{"formula": "reaction Ru(Me-amd)* + H* → Ru* + HMe-amd* on Ru/Si-terminated CsCl-type RuSi(110)", "case": "HMe-amd: N,N'-dimethylacetamidine, Me-amd: N,N'-dimethylacetamidinate", "xc": "rev-vdW-DF2", "remark": "this method puts whole depositions too far uphill", "reaction energy (each species adsorbed separately) [eV]": 0.59}
{"formula": "TiN (100), bare", "case": "reaction MoO2Cl2 → MoO2Cl* + Cl* at a full inhibitor layer of hexamethyldisilazane (bound by SiMe3(NHSiMe3) → Si2C6H18N* + ½ H2; 1.7 per nm²), less one molecule per cell,, in-plane cell area 1.78 nm²", "xc": "optB88-vdW//r2SCAN+rVV10", "remark": "not checked against measurements; its electronic state is in doubt", "transition-state energy (relative to the separated reactants) [eV]": -3.83, "activation barrier (from the adsorbed state) [eV]": 0.75, "shift of the transition-state energy by the inhibitor (inhibited less uninhibited surface, each at its best site) [eV]": -0.34, "reaction energy (from the separated reactants to the adsorbed products) [eV]": -4.16}
{"formula": "D019 WIr3", "sg": "#194", "case": "r2SCAN-relaxed structure", "xc": "PBEsol + Boltzmann transport with a constant relaxation time", "remark": "the same calculation in r2SCAN missed its lab check on Hall coefficients for a constant mean free path; a component's sign depends on the scattering that is assumed", "ordinary weak-field Hall coefficient at 295 K (negative if electron-like) (field along a) [×10⁻¹⁰ m³/C]": 1.41, "ordinary weak-field Hall coefficient at 295 K (negative if electron-like) (field along c) [×10⁻¹⁰ m³/C]": 5.06, "ordinary weak-field Hall coefficient at 295 K (negative if electron-like) (averaged over directions) [×10⁻¹⁰ m³/C]": 2.63}
{"formula": "amorphous In-Ga-Zn-O (In:Ga:Zn = 10:1:1)", "case": "O atom (neighbours Ga at 1.83 Å (which has 3 O), In at 2.16 Å (5 O), In at 2.29 Å (5 O); 2.95 Å from the defect) at an O vacancy (charge +1; the missing O was bonded to 3 In and 1 Ga; nearest metals Ga at 1.9 Å, In at 2.3 Å, In at 2.5 Å, In at 2.8 Å and In at 3.5 Å)", "xc": "DFT (r2SCAN)", "remark": "a learned potential made the glass; this form is never the stable one in HSE06", "net s spin on the atom (in its PAW sphere) [electrons]": 0.005, "net p spin on the atom (in its PAW sphere) [electrons]": 0.062}
{"formula": "pseudomorphic Zn/Pd(111)", "xc": "r2SCAN+rVV10", "remark": "this method missed its lab check on wetting; the slab's magnetism may be an artefact", "energy per atom to add monolayer 1 from the unstrained bulk metal (negative if it wets) [eV]": -0.76, "change in surface energy from the first monolayer, against the bulk metal [J/m²]": -1.85, "binding energy per atom of the first monolayer against free atoms (positive if bound) [eV]": 2.44}
{"formula": "hydrogen-passivated silicon (001) surface with 2×1 periodicity", "case": "reaction H* + H* → H2(g) (recombinative desorption) at the two atoms of one dimer (Si-H and Si-H), in-plane supercell area 2.36 nm²", "xc": "transition-state theory on HSE06-D3(BJ)//r2SCAN+rVV10 with a ωB97M-V cluster correction", "remark": "r2SCAN+rVV10 missed its lab check on barriers", "log10 of the rate constant of crossing the barrier in s⁻¹ (400 °C)": -7.5, "log10 of the rate constant of crossing the barrier in s⁻¹ (600 °C)": -2.7, "log10 of the rate constant of crossing the barrier in s⁻¹ (800 °C)": 0.3, "log10 of the rate constant of crossing the barrier in s⁻¹ (1000 °C)": 2.4}
{"formula": "SiO2(101) surface (α-cristobalite) bearing 4.9 OH/nm² as single silanols", "case": "reaction O-HfBr3* + H2O → O-HfBr2(OH)* + HBr (co-reactant's ligand exchange; following O-H* + HfBr4 → O-HfBr3* + HBr; the grafted Hf is bonded to one O and one OH of the surface), in-plane supercell area 1.63 nm²", "xc": "transition-state theory on rev-vdW-DF2//r2SCAN+rVV10", "remark": "r2SCAN+rVV10 missed its lab check on barriers; the products lie above the transition state", "log10 of the rate constant of crossing the barrier in s⁻¹ (from the adsorbed state, 400 °C)": 7.9}
{"formula": "gas-phase dissociative electron attachment e⁻ + SiMeF → SiF⁻ + CH3", "xc": "PBE0-D3(BJ)//ωB97X-D3(BJ)", "remark": "not checked against measurements", "thermochemical threshold energy at 0 K [eV]": 2.18}
{"formula": "gas-phase reaction LaCp2(NEt2) → LaCp2 + NEt2", "xc": "ωB97M(2)//PBE0-D3(BJ)", "remark": "not checked against measurements", "bond dissociation enthalpy at 298 K [kJ/mol]": 344.7}
{"formula": "Zr4CuP", "sg": "P4/mcc", "case": "r2SCAN structure", "xc": "DFT (r2SCAN)", "ballistic conductance per area (across the (001) plane) [×10¹⁵ S/m²]": 0.506, "ballistic conductance per area (across the (100) plane) [×10¹⁵ S/m²]": 0.359, "ballistic conductance per area (across the (110) plane) [×10¹⁵ S/m²]": 0.370, "ballistic conductance per area (across the (101) plane) [×10¹⁵ S/m²]": 0.471, "ballistic conductance per area (across the (111) plane) [×10¹⁵ S/m²]": 0.455}
{"formula": "B19 WIr", "sg": "#51", "case": "single-crystalline, (010) top surface, I ∥ [100], specularity parameter p = 0 at all surfaces", "xc": "r2SCAN + a Boltzmann size-effect model", "remark": "not checked against measurements; its bulk resistivity comes from a calculation that missed its lab check", "square-wire resistivity at 295 K (5 nm wide) [μΩ cm]": 23.7, "square-wire resistivity at 295 K (10 nm wide) [μΩ cm]": 18.1, "square-wire resistivity at 295 K (20 nm wide) [μΩ cm]": 14.9}
{"formula": "3C-SiC (F-43m) with Bi on 3.12% of the Si sites (1.5×10²¹ cm⁻³)", "case": "periodic array of neutral dopants, at the undoped r2SCAN lattice, no spin-orbit coupling", "xc": "HSE06 on r2SCAN geometries", "remark": "not checked against measurements", "Fermi level above the conduction band edge [eV]": 0.644}
{"formula": "rutile-phase TiO2 containing 1 In and 1 Ta in place of Ti atoms per 8 formula units", "case": "lowest-energy configuration found, relaxed to zero stress, space group Cm, parent rutile axes with a ≤ b", "xc": "DFT-LDA", "remark": "the same calculation in PBEsol on the r2SCAN+rVV10 structure missed its lab check; functionals give different space groups", "optical permittivity along a": 6.63, "optical permittivity along b": 6.63, "optical permittivity along c": 7.64}
{"formula": "adsorbate-free Al(111)", "case": "Ti atom (bonded to 4 Cl, and to 4 Al of the surface) of intact adsorbed TiCl4, surface concentration Γ = 0.91 nm⁻²", "xc": "PBEsol ΔSCF on r2SCAN+rVV10 geometries", "remark": "its lab check passed, but had no case like this; its calibration, in a metal, may not carry over; less sure for a transition metal in a compound", "core-level Ti 2p3/2 binding energy (from the Fermi level, calibrated to one measured line) [eV]": 454.74}
{"formula": "low-density a-InGaZnO4 (ρ = 4.75 g/cm³)", "case": "Zn atom (bonded to 4 O; 2.97 Å from the defect) at interstitial H (charge +1; as a hydroxyl; nearest metals Ga at 2.6 Å, In at 2.8 Å, Ga at 2.9 Å, Zn at 3.0 Å and Zn at 3.4 Å)", "xc": "LAK on r2SCAN geometries", "remark": "such values missed their lab check; a learned potential made the glass", "quadrupole coupling C_Q of ⁶⁷Zn [MHz]": 32.8}
{"formula": "C49 HfGe2", "case": "r²SCAN geometry, c < a < b setting", "xc": "r2SCAN + SOC + Boltzmann transport with a constant mean free path", "remark": "the same calculation in r2SCAN missed its lab check; so anisotropic that a polycrystal's value can lie far from the mean", "ordinary weak-field Hall coefficient at 295 K (negative if electron-like) (field along a) [×10⁻¹⁰ m³/C]": -26.2, "ordinary weak-field Hall coefficient at 295 K (negative if electron-like) (field along b) [×10⁻¹⁰ m³/C]": -8.07, "ordinary weak-field Hall coefficient at 295 K (negative if electron-like) (field along c) [×10⁻¹⁰ m³/C]": -26.3, "ordinary weak-field Hall coefficient at 295 K (negative if electron-like) (averaged over directions) [×10⁻¹⁰ m³/C]": -20.2}